compound, symmetry, case, experiment, method, remark, result
InGaNSb, No. 8, -, -, vdW-DF-cx, -, electronic density of states near the Fermi level (within about 0.2 eV) 0.239 states/eV per atom
Ba2ZrTiO6, No. 123, (001)-plane biaxial strain: +1%, -, DFT-PBE, -, V/N 14.3 Å3/atom
NbMoN2, No. 194, (0001)-plane biaxial strain: -3%, -, PET-OMAD-S (machine-learned potential), -, V/N 9.7 Å3/atom
ZrTiPtSe6, R3, -, -, rev-vdW-DF2, doubtful: the gap is so narrow that the bands may be inverted, hole effective mass mh* harmonically averaged over directions 0.257 m_e
SnSiGe2, No. 156, "P3m1-type order, 33% pairs of dissimilar atoms", -, DFT-PBEsol, -, formation energy 0.08 eV/atom
half-Heusler TiPtGe, -, (111)-plane biaxial strain: -0.5%, -, PET-MAD-S 1.6 (machine-learned potential), -, V/N 17.4 Å3/atom
In3Na5O4, No. 6, -, -, SevenNet-l3i5 (machine-learned potential), without LO-TO splitting, highest Γ-point phonon frequency 449 1/cm
S, P3121, -, "S (S8 molecular solid, Fddd): density 2.07 g/cm³ (298 K)", PBE+D3(BJ), -, mass density 2.238 g/cc; average nearest-neighbor distance ⟨dNN⟩ 2.084 Å; length of lattice vector a 4.315 Å; unit-cell parameter c 4.425 Å; S-site bond length averaged over the 2 nearest neighbours 2.084 Å
InScO3, No. 160, in the InAlO3 lattice, -, GW (G0W0 from PBEsol), -, theoretical bandgap energy 4.76 eV
MgCdZnTe3, No. 156, -, -, WC, -, formation energy -0.46 eV/atom
SnSi2O6, C2, "-2.4% biaxial strain in the (001) plane, other dimensions held", -, vdW-DF-cx, -, theoretical bandgap energy 3.03 eV
sodium metathioborate, No. 14, (001)-plane biaxial strain: +2.25%, -, DFT-PBEsol, -, length of lattice vector a 7.392 Å; b lattice parameter 5.581 Å; unit-cell parameter c 10.69 Å; mass density 1.605 g/cc; average nearest-neighbor distance ⟨dNN⟩ 2.041 Å; minimum distance from B to its nearest neighbors 1.784 Å
AgInAsCl, I212121, -1% biaxial strain in the (001) plane, -, PET-OMat-S (machine-learned potential), -, V/N 29.7 Å3/atom
rutile manganese(II) fluoride, No. 136, -, -, SCAN, not the ground state, magnetic moment 1.67 μB per atom
LiFeS2O8, No. 12, (100)-plane biaxial strain: +0.75%, -, PBE+U, -, magnetic moment 0.42 μB per atom
LuScSi2O7, No. 5, (010)-plane biaxial strain: +0.8%, -, DFT-r2SCAN, -, theoretical minimum direct energy gap 5.500 eV